CoSn(BO3)2 in R-3; r2SCAN+U; K0 169 GPa
HfSiS in P4/nmm; r2SCAN+rVV10; K0 145 GPa